formula  space group  system  functional  electron affinity [eV]
CuBiSeTe  -  neutral Se-on-Te antisite in a sheet, 32-atom cell  r²SCAN  4.71
RbBi2Br7  P-1  (010) surface, 9.1 Å film  GGA-PBEsol  3.98